According to v2-sregTM, the (110) surface of Zr3Ga7 in C2/m (7.7 Å film) has an electronic density of states near the Fermi level (within about 0.2 eV) of 0.409 states/eV per atom.